DFT results

As2 Ge3 Te6 [R3̄m, no. 166] by HSE06 → calculated minimum direct band gap 0.51 eV
Ca5 Ge3 O11 [P1̄, no. 2] by r²SCAN → ε(0) 11.0
CuSbF6 [Fm-3m] by r2SCAN, from the elastic constants → polycrystalline longitudinal sound velocity 4.69 km s⁻¹, v_t (polycrystal) 2.08 km s⁻¹, Θ_D (elastic) 268 K
Bi12 Pd4 Sr1 [Im3̄, no. 204] by r2SCAN+rVV10 → shear modulus 18 GPa, modulus of elasticity in tension 50 GPa
Ta3Al [Cmcm], (001) surface by LDA → work function 5.07 eV
Nb2O5 [Cmcm], (021) surface by r²SCAN → surface energy 0.47 J/m^2
Bi1 In7 Se20 [Cm, no. 8] by HSE06 → calculated band gap in the presence of spin-orbit coupling 1.41 eV
Ge1 Nb1 [Immm, no. 71] by r²SCAN → shear modulus 76 GPa, modulus of elasticity in tension 195 GPa
orthorhombic Bi₂SiO₅ [Cmc2₁, no. 36] by r2SCAN+rVV10 → magnetic moment 0.00 μB/atom
TbMo2Al4 [I4/mmm] by r²SCAN → V/N 17.2 Å^3/atom
Ge2 Hf5 Sb2 [Cmce, no. 64] by r²SCAN → enthalpy of formation -0.69 eV per atom
C3 Ti2 W2 [R3̄m, no. 166] by r²SCAN → magnetic moment 0.00 μB/atom